DFT results

Within DFT-PBE, Pb2HgS3 (lead mercury sulfide) [P3m1, trigonal] is found to have an electron effective mass of 0.14 m_0.